First-principles data

When the etch step (*O)2(*S)SiF + HF(g) + NH3(g) → (*O)(*S)SiF2 + *OH + NH3(g) (HF breaking the Si-O back bond, with NH3 as the proton's relay; S in place of one of the site's O neighbours) on silanol-terminated alpha-cristobalite SiO2 (101) surface, 4.9 OH nm⁻², all single silanols (1.63 nm^2 surface supercell) is calculated with ωB97M-V//r²SCAN+rVV10 (remark: not checked against measurements; a better way to the gas may need less; the product is barely a minimum), the E_des of the gaseous product is 0.49 eV.

When the reaction O-H* + SnMe(NMe2)3 → O-SnMe(NMe2)2* + HNMe2 (first ligand exchange) on hydroxylated α-Al2O3(0001) surface bearing 15.3 bridging OH per nm² (slab area 1.37 nm² per cell) is calculated with r²SCAN+rVV10 (remark: not checked against measurements; includes a rearrangement after desorption; other bonds change too), the gaseous product desorption energy is -0.90 eV.